{"compound": "B2 HfRu", "space_group": "Pm-3m", "method": "PW91", "elastic constant C44 [GPa]": 76.95, "Poisson's ratio (Hill average)": 0.293, "longitudinal speed of sound in a polycrystal [km/s]": 4.900, "transverse speed of sound in a polycrystal [km/s]": 2.652, "elastic Debye temperature [K]": 342.2}